Relaxed structures from a DFT study of the etch step (*N)2(*NH)SiCl + HF(g) + HF(g) → (*N)(*NH)SiClF + *NH + HF(g) (HF breaking the Si-N back bond (to *N), with a second HF as the proton's relay) on β-Si3N4(0001) with 6.0 Cl and 6.0 NH per nm²

They can include metastable forms, forms that only their symmetry keeps from distorting, and reference structures, such as a clean host or a free molecule. Many lattices were held, and may come from another functional. Learned potentials proposed many of the starting structures, and made any amorphous part.

A slab (9 Cl, 2 F, 29 H, 60 N and 45 Si atoms), relaxed in r2SCAN+rVV10 with the first 60 atoms held:
145
Lattice="13.1581 0 0 -6.5791 11.3953 0 0 0 27.5" pbc="T T F"
H 10.907 0.976 6
H 6.859 1.361 6
H 1.971 1.461 6
H 4.328 4.775 6
H 0.28 5.159 6
H 8.55 5.26 6
H -2.251 8.573 6
H 6.859 8.958 6
H 1.971 9.058 6
H 4.546 1.866 6.36
H -0.657 2.727 6.36
H 9.269 3.005 6.359
H -2.033 5.664 6.36
H 5.922 6.525 6.36
H 2.689 6.803 6.359
H 4.546 9.463 6.36
H -0.657 10.323 6.36
H -3.89 10.602 6.359
N 8.772 0 7.197
Si 10.487 0.212 7.197
Si 7.731 1.379 7.197
Si 1.52 2.207 7.197
N -0.203 2.392 7.197
N 4.609 2.426 7.197
N 8.752 2.779 7.197
N 2.193 3.798 7.197
Si 3.908 4.011 7.197
Si 1.152 5.177 7.197
Si 8.099 6.006 7.197
N -1.97 6.225 7.197
N 6.376 6.191 7.197
N 2.173 6.577 7.197
N -4.386 7.597 7.197
Si -2.672 7.809 7.197
Si 7.731 8.975 7.197
Si 1.52 9.804 7.197
N -0.203 9.989 7.197
N 4.609 10.023 7.197
N -4.406 10.375 7.197
N 4.386 0 8.649
N 10.985 1.02 8.649
N 1.97 1.372 8.649
N 6.783 1.406 8.649
Si 5.059 1.591 8.649
Si -1.152 2.42 8.649
Si 9.251 3.586 8.649
N -2.193 3.799 8.649
N 4.406 4.818 8.649
N 0.203 5.205 8.649
N 8.549 5.171 8.649
Si -1.52 5.389 8.649
Si 5.427 6.218 8.649
Si 2.672 7.384 8.649
N 4.386 7.597 8.649
N -2.173 8.617 8.649
N 1.97 8.969 8.649
N 6.782 9.003 8.649
Si 5.059 9.188 8.649
Si -1.152 10.017 8.649
Si -3.908 11.183 8.649
Si 10.512 0.21 10.114
Si 7.749 1.371 10.091
Si 1.492 2.243 10.076
N -0.222 2.399 10.107
N 4.598 2.409 10.093
N 8.745 2.786 10.086
N 2.195 3.792 10.12
Si 3.914 4.007 10.101
Si 1.148 5.192 10.1
Si 8.08 6.006 10.099
N -1.97 6.23 10.082
N 6.353 6.185 10.103
N 2.185 6.576 10.085
N 8.767 7.594 10.104
Si -2.674 7.806 10.095
Si 7.727 8.968 10.102
Si 1.527 9.796 10.105
N -0.202 9.986 10.091
N 4.631 10.014 10.104
N -4.392 10.372 10.099
N 2.214 11.389 10.113
N 6.808 1.383 11.54
Si 5.108 1.602 11.545
Si 9.213 3.606 11.543
N 0.186 5.2 11.518
N 8.524 5.181 11.55
Si -1.523 5.405 11.541
N -2.194 8.632 11.544
N 4.421 0.015 11.617
H 0.882 0.713 11.579
N 11.024 1.034 11.57
N 1.77 1.247 11.593
Si -1.189 2.498 11.573
N 10.91 3.839 11.577
N 4.374 4.802 11.559
Si 5.404 6.191 11.571
Si 2.661 7.354 11.568
N 4.379 7.583 11.65
N 1.979 8.951 11.552
N 6.792 9.005 11.563
Si 5.064 9.17 11.568
Si -1.135 9.998 11.553
Si -3.821 11.093 11.565
N 4.594 2.466 12.894
N 8.727 2.718 12.91
N -0.217 2.77 12.945
N 6.423 6.191 12.933
N -2.003 6.284 12.911
N 2.148 6.404 12.881
N -0.132 9.989 12.921
N 4.569 10.065 12.924
N -4.313 10.241 12.931
Si 10.479 0.221 13.007
Si 7.748 1.345 12.993
Si 3.825 3.969 12.991
Si 1.113 5.035 12.981
Si 8.1 6.01 13.003
Si -2.698 7.82 12.999
Si 7.751 8.942 13.008
Si 1.55 9.805 12.992
N 2.204 11.383 13.049
N 2.145 3.664 13.052
N 8.769 7.578 13.057
Si 1.354 2.088 13.283
F 0.62 0.663 13.744
H 4.554 1.92 13.748
H -0.807 2.697 13.775
H 9.184 2.994 13.772
H -1.923 5.776 13.786
H 5.95 6.408 13.803
H 2.578 6.667 13.761
H 4.57 9.54 13.791
H -0.596 10.233 13.788
H -4.063 10.67 13.818
Cl 10.944 1.115 14.79
Cl 6.726 1.346 14.779
Cl 4.347 4.876 14.774
Cl 8.612 5.128 14.792
Cl 0.192 5.24 14.818
Cl -2.169 8.662 14.802
Cl 2.053 8.89 14.764
Cl 6.746 8.986 14.796
Cl 2.588 1.658 15.081
H 0.824 2.075 16.296
F -0.022 2.389 16.537

A slab (9 Cl, 2 F, 29 H, 60 N and 45 Si atoms), relaxed in r2SCAN+rVV10 with the first 60 atoms held:
145
Lattice="13.1581 0 0 -6.5791 11.3953 0 0 0 27.5" pbc="T T F"
H 10.907 0.976 6
H 6.859 1.361 6
H 1.971 1.461 6
H 4.328 4.775 6
H 0.28 5.159 6
H 8.55 5.26 6
H -2.251 8.573 6
H 6.859 8.958 6
H 1.971 9.058 6
H 4.546 1.866 6.36
H -0.657 2.727 6.36
H 9.269 3.005 6.359
H -2.033 5.664 6.36
H 5.922 6.525 6.36
H 2.689 6.803 6.359
H 4.546 9.463 6.36
H -0.657 10.323 6.36
H -3.89 10.602 6.359
N 8.772 0 7.197
Si 10.487 0.212 7.197
Si 7.731 1.379 7.197
Si 1.52 2.207 7.197
N -0.203 2.392 7.197
N 4.609 2.426 7.197
N 8.752 2.779 7.197
N 2.193 3.798 7.197
Si 3.908 4.011 7.197
Si 1.152 5.177 7.197
Si 8.099 6.006 7.197
N -1.97 6.225 7.197
N 6.376 6.191 7.197
N 2.173 6.577 7.197
N -4.386 7.597 7.197
Si -2.672 7.809 7.197
Si 7.731 8.975 7.197
Si 1.52 9.804 7.197
N -0.203 9.989 7.197
N 4.609 10.023 7.197
N -4.406 10.375 7.197
N 4.386 0 8.649
N 10.985 1.02 8.649
N 1.97 1.372 8.649
N 6.783 1.406 8.649
Si 5.059 1.591 8.649
Si -1.152 2.42 8.649
Si 9.251 3.586 8.649
N -2.193 3.799 8.649
N 4.406 4.818 8.649
N 0.203 5.205 8.649
N 8.549 5.171 8.649
Si -1.52 5.389 8.649
Si 5.427 6.218 8.649
Si 2.672 7.384 8.649
N 4.386 7.597 8.649
N -2.173 8.617 8.649
N 1.97 8.969 8.649
N 6.782 9.003 8.649
Si 5.059 9.188 8.649
Si -1.152 10.017 8.649
Si -3.908 11.183 8.649
N 8.774 0.016 10.11
Si 10.493 0.219 10.106
Si 7.728 1.396 10.103
Si 1.51 2.206 10.097
N -0.217 2.413 10.116
N 4.6 2.42 10.09
N 8.763 2.791 10.101
N 2.181 3.801 10.143
Si 3.897 4.006 10.107
Si 1.152 5.19 10.113
Si 8.083 5.986 10.104
N -1.963 6.215 10.093
N 6.353 6.15 10.107
N 2.177 6.591 10.09
N 8.765 7.571 10.106
Si -2.679 7.799 10.093
Si 7.745 8.961 10.088
Si 1.515 9.82 10.09
N -0.21 9.986 10.094
N 4.619 10.028 10.092
N -4.35 10.317 10.065
N 1.94 1.275 11.451
Si 2.706 7.43 11.514
N -2.194 8.616 11.546
N 1.989 8.994 11.535
N 6.794 9 11.54
Si 5.084 9.192 11.541
Si -3.884 11.146 11.52
N 10.988 1.031 11.578
N 6.764 1.42 11.55
Si 5.039 1.599 11.557
Si -1.13 2.421 11.591
Si 9.262 3.59 11.564
N 4.326 4.819 11.585
N 0.208 5.244 11.584
N 8.559 5.167 11.556
Si -1.521 5.396 11.557
Si 5.4 6.189 11.565
N 4.412 7.607 11.602
Si -1.158 10.001 11.55
N -2.182 11.389 11.635
N -2.174 3.798 11.656
H 1.154 1.231 12.098
N 4.47 2.478 12.9
N 8.74 2.71 12.925
N 6.425 6.181 12.92
N -2.071 6.263 12.905
N 2.25 6.575 12.889
N -0.152 9.96 12.92
N 4.564 10.066 12.909
N -4.437 10.319 12.903
Si 10.424 0.195 12.988
Si 7.714 1.367 12.99
Si 3.782 4.012 13.032
Si 1.126 5.35 13.044
Si 8.104 6.017 12.991
Si -2.718 7.819 12.986
Si 7.726 8.959 12.99
Si 1.525 9.809 12.985
N 2.158 11.393 13.039
N -0.179 2.279 13.05
N 8.75 7.597 13.06
N 2.056 3.914 13.329
H -0.861 1.919 13.732
H 4.341 1.887 13.714
H 2.71 6.853 13.747
H 9.169 2.992 13.799
H -2.123 5.716 13.756
H 5.964 6.402 13.796
H 4.584 9.539 13.775
H -0.611 10.215 13.786
H -3.958 10.581 13.754
Si 1.142 2.689 14.044
Cl 6.675 1.379 14.763
Cl 4.43 4.862 14.811
Cl 8.605 5.141 14.794
Cl 0.128 5.775 14.782
Cl -2.217 8.699 14.787
Cl 2.054 8.964 14.791
Cl 6.714 8.981 14.786
Cl 10.875 0.984 14.858
Cl 2.324 1.243 14.904
F 0.405 3.069 15.427
H 0.047 1.929 16.803
F -0.226 1.241 17.364

A slab (9 Cl, 2 F, 29 H, 60 N and 45 Si atoms), relaxed in r2SCAN+rVV10 with the first 60 atoms held:
145
Lattice="13.1581 0 0 -6.5791 11.3953 0 0 0 27.5" pbc="T T F"
H 10.907 0.976 6
H 6.859 1.361 6
H 1.971 1.461 6
H 4.328 4.775 6
H 0.28 5.159 6
H 8.55 5.26 6
H -2.251 8.573 6
H 6.859 8.958 6
H 1.971 9.058 6
H 4.546 1.866 6.36
H -0.657 2.727 6.36
H 9.269 3.005 6.359
H -2.033 5.664 6.36
H 5.922 6.525 6.36
H 2.689 6.803 6.359
H 4.546 9.463 6.36
H -0.657 10.323 6.36
H -3.89 10.602 6.359
N 8.772 0 7.197
Si 10.487 0.212 7.197
Si 7.731 1.379 7.197
Si 1.52 2.207 7.197
N -0.203 2.392 7.197
N 4.609 2.426 7.197
N 8.752 2.779 7.197
N 2.193 3.798 7.197
Si 3.908 4.011 7.197
Si 1.152 5.177 7.197
Si 8.099 6.006 7.197
N -1.97 6.225 7.197
N 6.376 6.191 7.197
N 2.173 6.577 7.197
N -4.386 7.597 7.197
Si -2.672 7.809 7.197
Si 7.731 8.975 7.197
Si 1.52 9.804 7.197
N -0.203 9.989 7.197
N 4.609 10.023 7.197
N -4.406 10.375 7.197
N 4.386 0 8.649
N 10.985 1.02 8.649
N 1.97 1.372 8.649
N 6.783 1.406 8.649
Si 5.059 1.591 8.649
Si -1.152 2.42 8.649
Si 9.251 3.586 8.649
N -2.193 3.799 8.649
N 4.406 4.818 8.649
N 0.203 5.205 8.649
N 8.549 5.171 8.649
Si -1.52 5.389 8.649
Si 5.427 6.218 8.649
Si 2.672 7.384 8.649
N 4.386 7.597 8.649
N -2.173 8.617 8.649
N 1.97 8.969 8.649
N 6.782 9.003 8.649
Si 5.059 9.188 8.649
Si -1.152 10.017 8.649
Si -3.908 11.183 8.649
N 8.772 0 10.102
Si 10.489 0.207 10.099
Si 7.737 1.383 10.097
Si 1.51 2.208 10.098
N -0.216 2.388 10.101
N 4.617 2.419 10.096
N 8.755 2.789 10.096
N 2.192 3.798 10.107
Si 3.908 4.003 10.095
Si 1.156 5.183 10.097
Si 8.092 6.006 10.099
N -1.962 6.216 10.096
N 6.365 6.184 10.097
N 2.178 6.586 10.095
N -4.386 7.596 10.105
Si -2.67 7.802 10.098
Si 7.737 8.98 10.097
Si 1.513 9.806 10.097
N -0.215 9.984 10.097
N 4.619 10.017 10.096
N -4.404 10.387 10.097
N 1.985 1.385 11.549
N 6.786 1.388 11.548
N 4.387 4.825 11.548
N 0.205 5.189 11.548
Si 2.676 7.397 11.55
N 1.984 8.979 11.548
N 6.786 8.985 11.548
N 4.386 0 11.646
N 10.967 1.025 11.552
Si 5.072 1.586 11.553
Si -1.161 2.411 11.565
Si 9.247 3.594 11.558
N 10.964 3.797 11.646
N 8.555 5.178 11.551
Si -1.513 5.384 11.556
Si 5.42 6.212 11.555
N 4.391 7.598 11.639
N -2.192 8.621 11.551
Si 5.071 9.187 11.554
Si -1.161 10.007 11.557
Si -3.909 11.193 11.556
N -0.143 2.391 12.933
N 4.582 2.483 12.917
N 8.72 2.723 12.922
N 6.428 6.18 12.928
N -2.009 6.275 12.919
N 2.162 6.518 12.91
N -0.142 9.983 12.921
N 4.577 10.074 12.918
N -4.436 10.319 12.918
Si 10.465 0.219 12.998
Si 7.735 1.353 12.991
Si 1.534 2.218 12.993
Si 3.876 4.012 12.976
Si 1.154 5.166 12.989
Si 8.112 6.015 12.995
Si -2.699 7.814 12.992
Si 7.734 8.952 12.989
Si 1.537 9.818 12.989
N 2.186 3.8 13.076
N 8.766 7.593 13.059
N 2.191 11.392 13.056
H 4.573 1.949 13.778
H -0.596 2.616 13.814
H 9.187 2.977 13.784
H -2.019 5.742 13.781
H 5.988 6.519 13.776
H 2.561 6.833 13.787
H 4.595 9.552 13.786
H -0.6 10.24 13.788
H -3.972 10.577 13.781
Cl 10.969 1.089 14.789
Cl 2.09 1.33 14.772
Cl 6.716 1.344 14.788
Cl 4.384 4.87 14.816
Cl 8.625 5.142 14.793
Cl 0.154 5.222 14.782
Cl -2.199 8.693 14.792
Cl 2.048 8.942 14.791
Cl 6.718 8.944 14.788
H 2.733 4.052 16.2
F -0.177 2.73 16.646
H 0.673 3.101 16.765
F 2.247 3.815 16.963

A slab (9 Cl, 2 F, 29 H, 60 N and 45 Si atoms), relaxed in r2SCAN+rVV10 with the first 60 atoms held:
145
Lattice="13.1581 0 0 -6.5791 11.3953 0 0 0 27.5" pbc="T T F"
H 10.907 0.976 6
H 6.859 1.361 6
H 1.971 1.461 6
H 4.328 4.775 6
H 0.28 5.159 6
H 8.55 5.26 6
H -2.251 8.573 6
H 6.859 8.958 6
H 1.971 9.058 6
H 4.546 1.866 6.36
H -0.657 2.727 6.36
H 9.269 3.005 6.359
H -2.033 5.664 6.36
H 5.922 6.525 6.36
H 2.689 6.803 6.359
H 4.546 9.463 6.36
H -0.657 10.323 6.36
H -3.89 10.602 6.359
N 8.772 0 7.197
Si 10.487 0.212 7.197
Si 7.731 1.379 7.197
Si 1.52 2.207 7.197
N -0.203 2.392 7.197
N 4.609 2.426 7.197
N 8.752 2.779 7.197
N 2.193 3.798 7.197
Si 3.908 4.011 7.197
Si 1.152 5.177 7.197
Si 8.099 6.006 7.197
N -1.97 6.225 7.197
N 6.376 6.191 7.197
N 2.173 6.577 7.197
N -4.386 7.597 7.197
Si -2.672 7.809 7.197
Si 7.731 8.975 7.197
Si 1.52 9.804 7.197
N -0.203 9.989 7.197
N 4.609 10.023 7.197
N -4.406 10.375 7.197
N 4.386 0 8.649
N 10.985 1.02 8.649
N 1.97 1.372 8.649
N 6.783 1.406 8.649
Si 5.059 1.591 8.649
Si -1.152 2.42 8.649
Si 9.251 3.586 8.649
N -2.193 3.799 8.649
N 4.406 4.818 8.649
N 0.203 5.205 8.649
N 8.549 5.171 8.649
Si -1.52 5.389 8.649
Si 5.427 6.218 8.649
Si 2.672 7.384 8.649
N 4.386 7.597 8.649
N -2.173 8.617 8.649
N 1.97 8.969 8.649
N 6.782 9.003 8.649
Si 5.059 9.188 8.649
Si -1.152 10.017 8.649
Si -3.908 11.183 8.649
N 8.772 0 10.105
Si 10.488 0.204 10.094
Si 7.735 1.383 10.098
Si 1.513 2.209 10.097
N -0.214 2.387 10.095
N 4.617 2.418 10.097
N 8.756 2.788 10.097
N 2.192 3.798 10.102
Si 3.909 4.004 10.097
Si 1.157 5.183 10.098
Si 8.093 6.008 10.097
N -1.962 6.217 10.096
N 6.366 6.188 10.096
N 2.176 6.589 10.097
N -4.385 7.597 10.103
Si -2.669 7.803 10.099
Si 7.738 8.981 10.097
Si 1.511 9.806 10.098
N -0.215 9.987 10.098
N 4.619 10.016 10.096
N -4.405 10.389 10.1
N 10.971 1.025 11.547
N 6.784 1.387 11.549
N 4.388 4.826 11.547
N 0.206 5.19 11.548
N 8.564 5.181 11.547
N 6.787 8.985 11.547
N 4.382 0 11.649
N 1.978 1.383 11.551
Si 5.067 1.586 11.558
Si -1.159 2.416 11.553
Si 9.25 3.597 11.555
N -2.192 3.798 11.641
Si -1.511 5.387 11.555
Si 5.421 6.21 11.555
Si 2.67 7.397 11.557
N 4.387 7.597 11.646
N -2.19 8.622 11.551
N 1.985 8.983 11.551
Si 5.073 9.182 11.553
Si -1.163 10.01 11.558
Si -3.915 11.192 11.566
N -0.146 2.394 12.921
N 4.576 2.481 12.92
N 8.728 2.722 12.919
N 6.44 6.184 12.917
N -2.003 6.274 12.918
N 2.14 6.531 12.922
N -0.143 9.993 12.922
N 4.581 10.076 12.918
N -4.448 10.326 12.935
Si 10.461 0.213 12.975
Si 7.732 1.359 12.993
Si 1.535 2.231 12.988
Si 3.885 4.021 12.989
Si 1.156 5.162 12.99
Si 8.119 6.021 12.989
Si -2.689 7.817 12.998
Si 7.734 8.948 12.99
Si 1.534 9.82 12.994
N 8.773 0.002 13.063
N 2.192 3.806 13.051
N -4.385 7.596 13.057
H 4.576 1.954 13.786
H -0.59 2.733 13.767
H 9.133 3.032 13.794
H -1.99 5.751 13.786
H 5.982 6.442 13.784
H 2.599 6.792 13.787
H 4.543 9.532 13.772
H -0.606 10.234 13.791
H -3.987 10.573 13.806
Cl 10.973 1.088 14.805
Cl 2.047 1.369 14.784
Cl 6.727 1.362 14.792
Cl 4.385 4.901 14.788
Cl 0.145 5.144 14.792
Cl 8.626 5.145 14.79
Cl -2.187 8.685 14.79
Cl 6.688 8.907 14.774
Cl 2.054 8.954 14.795
H 12.657 0.142 16.086
F -4.204 10.382 16.681
H -5.079 10.693 16.797
F 6.493 11.348 16.902

A slab (9 Cl, 1 F, 28 H, 60 N and 45 Si atoms), relaxed in r2SCAN+rVV10 with the first 60 atoms held:
143
Lattice="13.1581 0 0 -6.5791 11.3953 0 0 0 27.5" pbc="T T F"
H 10.907 0.976 6
H 6.859 1.361 6
H 1.971 1.461 6
H 4.328 4.775 6
H 0.28 5.159 6
H 8.55 5.26 6
H -2.251 8.573 6
H 6.859 8.958 6
H 1.971 9.058 6
H 4.546 1.866 6.36
H -0.657 2.727 6.36
H 9.269 3.005 6.359
H -2.033 5.664 6.36
H 5.922 6.525 6.36
H 2.689 6.803 6.359
H 4.546 9.463 6.36
H -0.657 10.323 6.36
H -3.89 10.602 6.359
N 8.772 0 7.197
Si 10.487 0.212 7.197
Si 7.731 1.379 7.197
Si 1.52 2.207 7.197
N -0.203 2.392 7.197
N 4.609 2.426 7.197
N 8.752 2.779 7.197
N 2.193 3.798 7.197
Si 3.908 4.011 7.197
Si 1.152 5.177 7.197
Si 8.099 6.006 7.197
N -1.97 6.225 7.197
N 6.376 6.191 7.197
N 2.173 6.577 7.197
N -4.386 7.597 7.197
Si -2.672 7.809 7.197
Si 7.731 8.975 7.197
Si 1.52 9.804 7.197
N -0.203 9.989 7.197
N 4.609 10.023 7.197
N -4.406 10.375 7.197
N 4.386 0 8.649
N 10.985 1.02 8.649
N 1.97 1.372 8.649
N 6.783 1.406 8.649
Si 5.059 1.591 8.649
Si -1.152 2.42 8.649
Si 9.251 3.586 8.649
N -2.193 3.799 8.649
N 4.406 4.818 8.649
N 0.203 5.205 8.649
N 8.549 5.171 8.649
Si -1.52 5.389 8.649
Si 5.427 6.218 8.649
Si 2.672 7.384 8.649
N 4.386 7.597 8.649
N -2.173 8.617 8.649
N 1.97 8.969 8.649
N 6.782 9.003 8.649
Si 5.059 9.188 8.649
Si -1.152 10.017 8.649
Si -3.908 11.183 8.649
N 8.768 0.017 10.11
Si 10.489 0.217 10.102
Si 7.729 1.402 10.105
Si 1.506 2.209 10.084
N -0.217 2.399 10.098
N 4.632 2.431 10.091
N 8.774 2.792 10.106
Si 3.903 4.004 10.111
Si 1.154 5.194 10.119
Si 8.087 5.984 10.106
N 6.354 6.145 10.109
N -1.961 6.21 10.098
N 2.181 6.593 10.092
N 8.768 7.574 10.107
Si -2.674 7.795 10.095
Si 7.743 8.962 10.091
Si 1.519 9.821 10.09
N -0.208 9.978 10.096
N 4.621 10.028 10.091
N -4.376 10.341 10.076
N 2.182 3.802 10.159
N 2.091 1.313 11.386
Si 2.724 7.435 11.508
N 2.01 8.999 11.533
N 6.8 9.002 11.544
Si 5.09 9.202 11.544
Si -3.865 11.143 11.522
N 10.981 1.024 11.56
N 6.77 1.432 11.562
Si 5.043 1.593 11.558
Si -1.113 2.388 11.595
Si 9.287 3.585 11.572
N 4.317 4.818 11.597
N 8.58 5.165 11.555
N 0.217 5.264 11.6
Si -1.512 5.393 11.566
Si 5.402 6.185 11.57
N 4.428 7.613 11.601
N -2.189 8.612 11.55
Si -1.136 9.987 11.563
N -2.137 3.785 11.69
N -2.156 11.371 11.668
H 2.418 1.918 12.128
H 0.1 1.064 12.891
N -0.077 2.071 12.934
N 4.388 2.464 12.888
N 8.752 2.716 12.933
N 6.435 6.17 12.919
N -2.072 6.258 12.914
N 2.296 6.569 12.884
N -0.121 9.935 12.927
N 4.589 10.088 12.911
N -4.444 10.337 12.914
Si 10.453 0.226 13.006
Si 7.73 1.37 12.993
Si 3.738 4.027 13.047
Si 8.116 6.013 12.99
Si -2.714 7.816 12.99
Si 7.734 8.962 12.992
Si 1.559 9.816 12.987
N 8.758 0.008 13.051
Si 1.13 5.392 13.065
N 8.754 7.598 13.06
N 2.004 3.923 13.375
H 4.328 1.895 13.726
H 2.728 6.886 13.744
H 9.24 2.944 13.791
H -2.122 5.711 13.765
H 5.977 6.381 13.798
H 4.611 9.561 13.777
H -0.577 10.211 13.789
H -3.954 10.589 13.764
Si 1.013 2.706 14.07
Cl 6.651 1.385 14.747
Cl 10.928 1.053 14.825
Cl 4.435 4.844 14.818
Cl 8.611 5.144 14.797
Cl 0.157 5.93 14.784
Cl -2.22 8.712 14.786
Cl 2.11 8.966 14.788
Cl 6.72 8.966 14.791
Cl 2.174 1.287 14.99
F 0.187 3.223 15.315

A slab (9 Cl, 1 F, 28 H, 60 N and 45 Si atoms), relaxed in r2SCAN+rVV10 with the first 60 atoms held:
143
Lattice="13.1581 0 0 -6.5791 11.3953 0 0 0 27.5" pbc="T T F"
H 10.907 0.976 6
H 6.859 1.361 6
H 1.971 1.461 6
H 4.328 4.775 6
H 0.28 5.159 6
H 8.55 5.26 6
H -2.251 8.573 6
H 6.859 8.958 6
H 1.971 9.058 6
H 4.546 1.866 6.36
H -0.657 2.727 6.36
H 9.269 3.005 6.359
H -2.033 5.664 6.36
H 5.922 6.525 6.36
H 2.689 6.803 6.359
H 4.546 9.463 6.36
H -0.657 10.323 6.36
H -3.89 10.602 6.359
N 8.772 0 7.197
Si 10.487 0.212 7.197
Si 7.731 1.379 7.197
Si 1.52 2.207 7.197
N -0.203 2.392 7.197
N 4.609 2.426 7.197
N 8.752 2.779 7.197
N 2.193 3.798 7.197
Si 3.908 4.011 7.197
Si 1.152 5.177 7.197
Si 8.099 6.006 7.197
N -1.97 6.225 7.197
N 6.376 6.191 7.197
N 2.173 6.577 7.197
N -4.386 7.597 7.197
Si -2.672 7.809 7.197
Si 7.731 8.975 7.197
Si 1.52 9.804 7.197
N -0.203 9.989 7.197
N 4.609 10.023 7.197
N -4.406 10.375 7.197
N 4.386 0 8.649
N 10.985 1.02 8.649
N 1.97 1.372 8.649
N 6.783 1.406 8.649
Si 5.059 1.591 8.649
Si -1.152 2.42 8.649
Si 9.251 3.586 8.649
N -2.193 3.799 8.649
N 4.406 4.818 8.649
N 0.203 5.205 8.649
N 8.549 5.171 8.649
Si -1.52 5.389 8.649
Si 5.427 6.218 8.649
Si 2.672 7.384 8.649
N 4.386 7.597 8.649
N -2.173 8.617 8.649
N 1.97 8.969 8.649
N 6.782 9.003 8.649
Si 5.059 9.188 8.649
Si -1.152 10.017 8.649
Si -3.908 11.183 8.649
N 8.777 0.014 10.111
Si 10.497 0.219 10.108
Si 7.731 1.393 10.101
Si 1.505 2.21 10.09
N -0.22 2.416 10.116
N 4.601 2.418 10.091
N 8.763 2.79 10.101
N 2.184 3.8 10.136
Si 3.899 4.005 10.106
Si 1.152 5.188 10.111
Si 8.083 5.988 10.103
N -1.96 6.218 10.093
N 6.353 6.158 10.106
N 2.176 6.59 10.091
N 8.766 7.571 10.106
Si -2.679 7.801 10.093
Si 7.745 8.961 10.089
Si 1.516 9.818 10.092
N -0.21 9.987 10.094
N 4.621 10.027 10.094
N -4.349 10.316 10.07
N 1.917 1.271 11.44
N 6.769 1.415 11.549
Si 2.696 7.421 11.523
N -2.199 8.623 11.546
N 1.987 8.991 11.537
N 6.794 8.995 11.541
Si 5.083 9.188 11.543
Si -1.16 10.006 11.55
Si -3.886 11.15 11.527
N 10.994 1.032 11.579
Si 5.046 1.599 11.559
Si -1.13 2.431 11.597
Si 9.259 3.592 11.563
N 4.339 4.816 11.581
N 0.207 5.226 11.579
N 8.557 5.17 11.555
Si -1.519 5.397 11.556
Si 5.402 6.192 11.565
N 4.405 7.604 11.613
N -2.185 11.394 11.636
N -2.18 3.802 11.656
H 1.097 1.161 12.034
N 4.494 2.474 12.91
N 8.737 2.711 12.923
N 6.428 6.183 12.92
N -2.064 6.271 12.903
N 2.224 6.564 12.894
N -0.153 9.966 12.919
N 4.568 10.066 12.911
N -4.454 10.34 12.918
Si 10.431 0.196 12.988
Si 7.718 1.364 12.989
Si 3.803 4.008 13.027
Si 1.132 5.302 13.037
Si 8.108 6.023 12.988
Si -2.715 7.825 12.988
Si 7.727 8.965 12.993
Si 1.523 9.81 12.984
N 2.163 11.391 13.036
N -0.189 2.33 13.066
N 8.752 7.604 13.06
N 2.087 3.888 13.298
H 4.325 1.871 13.707
H 2.7 6.823 13.75
H -0.886 2.078 13.776
H 9.159 3 13.798
H -2.105 5.727 13.757
H 5.967 6.404 13.795
H 4.558 9.527 13.77
H -0.613 10.22 13.786
H -4.058 10.679 13.786
Si 1.24 2.583 13.969
F 2.25 1.356 14.148
Cl 6.689 1.374 14.769
Cl 4.433 4.871 14.81
Cl 8.613 5.148 14.792
Cl 0.111 5.652 14.78
Cl -2.211 8.694 14.791
Cl 2.047 8.959 14.79
Cl 6.709 8.97 14.79
Cl 10.863 0.995 14.857
Cl 0.666 2.708 15.93
